[r²SCAN] c-BN, W_B defect (remark: this charge state isn't settled): distance from the W atom to its nearest neighbour, N (charge -1) = 1.84 Å, displacement of the W atom from the lattice site (charge -1) = 0.24 Å